DFT results

[HSE06//r2SCAN+rVV10] (2×1)-reconstructed Ge(100) carrying one H on every dimer atom and 3.1 adsorbed HCl/nm², reaction HCl(g) → HCl(surface, split or whole), in-plane supercell area: 1.28 nm2 (remark: r2SCAN+rVV10 missed its lab check on metals; a rebuilt layer, which a real surface needn't reach): mean energy change of the reaction on going from zero to this coverage = -0.29 eV, mean reaction energy between 2.3 nm⁻² and this coverage = -0.08 eV
[r2SCAN+rVV10] H-passivated 4H-SiC(000-1), one H on each outermost C, after 6.1 O per nm² have been taken up, reaction H2O(g) → O(surface) + H2(g), in-plane supercell area: 0.98 nm2 (remark: this method missed its lab check on metals; a rebuilt layer, which a real surface needn't reach; on the hexagonally stacked one of this polytype's two terraces; this coverage is unstable against its neighbours, or a lower structure was missed): mean energy change of the reaction on going from zero to this coverage = 0.10 eV